We ran r2SCAN+U on Br4 Hg2 Np1 (P-1, no. 2) and found that its mean Bader basin volume (Hg) is 32.3 Å³, its mean Bader basin volume (Np) is 22.1 Å³ and its mean Bader basin volume (Br) is 37.2 Å³. When Cd1 Cl4 K2 (Pbam, no. 55) is calculated with r2SCAN, the r2SCAN gap without the coupling is 4.33 eV.